Within MACE-MPA-0 (machine-learned potential), MgNiO₂ [P3̄m1] is found to have an incompressibility of 169 GPa.